First-principles data

According to r2SCAN+rVV10, YMo4N5 (P4/mmm) has a mean atomic volume of 11.7 Å3/atom.